{"formula": "α-cristobalite SiO2(101) with 4.9 single silanols per nm²", "case": "band of the C-C stretch of CH2 bonded to two C (mixed with the skeletal bend at CH2 bonded to two C; C-C stretch of CH2 bonded to C and N; one mode per cell) at the reacting site after the step O-H* + SiMe3(NC4H8) → O-SiMe2(NC4H8)* + CH4, 1.6 nm² cell", "xc": "DFT-PBEsol", "remark": "the product may have lower forms", "mean length of the stretching bonds [Å]": 1.544}